First-principles data

## CuAl2 in I4/mcm, randomly distributed substitutional Ga on Al sites, c = 24.8/100 per lattice site, or 37% relative to Al sites only
GGA-PBEsol results
root-mean-square displacement of the atoms from their lattice sites: 0.03 Å
largest principal strain against the perfect crystal at equal volume (in any cell, uncertain by up to 2 points): 1.0 %

## Mo in Im-3m, randomly placed Ni atoms on Mo sites, 3.0 per 100 lattice sites
GGA-PBEsol results
root-mean-square displacement of the atoms from their lattice sites: 0.03 Å
largest principal strain against the perfect crystal at equal volume (in any cell, uncertain by up to 2 points): 0.1 %

## Cu in Fm-3m, randomly distributed substitutional Ni on Cu sites, defect-to-lattice-site ratio 25.0:100
GGA-PBEsol results
root-mean-square displacement of the atoms from their lattice sites: 0.02 Å
largest principal strain against the perfect crystal at equal volume (in any cell, uncertain by up to 2 points): 0.2 %